First-principles data

C dangling bond (backed by three Si, a C adatom over a second-layer C) with added F near the interface of SiO2 on the polar faces of 4H-SiC (model 2), 0.4 Å into the amorphous SiO₂ from interface 1, the Si face (0001) of 4H-SiC against SiO₂ by DFT-HSE06 (remark: one site in one model; shallow levels aren't counted; a lower structure may be missing) -> most stable charge state from the VBM to the CBM of 4H-SiC 0.00 e